{"formula": "rhombohedral CaYAsSe", "sg": "R3m", "xc": "r²SCAN+SOC", "energy separation between the VBM and the split-off band [eV]": 0.31, "valence-band spin splitting [meV]": 0.00, "spin-orbit-induced spin splitting in the conduction band [meV]": 0.00, "conduction-band spin-splitting constant α [eV Å]": 0.12}
{"formula": "tetragonal MgCdSn₂As₄", "sg": "I-4", "xc": "r²SCAN+SOC", "energy separation between the VBM and the split-off band [eV]": 0.31, "valence-band spin splitting [meV]": 1, "valence-band spin-splitting coefficient α [eV Å]": 0.09, "spin-orbit-induced spin splitting in the conduction band [meV]": 0.00, "conduction-band spin-splitting constant α [eV Å]": 0.05}